* Cu substituting for Al at the asymmetric 31° grain boundary (-5 -3 4)/(-3 2 1) in θ-CuAl2, minimum-energy configuration among those tested, 3.63 antisite atoms/nm²: RPBE (remark: not checked against measurements) segregation energy from a substitutional site in bulk CuAl2 (negative if bound) (mean per antisite atom) -0.56 eV